Q: What does DFT-PBEsol give for Hf3VCo4 (P4/mmm) (+2% biaxial strain in the (001) plane)?
A: The net magnetization is 0.50 μB per atom.

Task: estimate the DFT-HSE06 result for CuCo3Nb2 (R-3m, #166).
Answer: cell volume per atom 12.6 Å^3/atom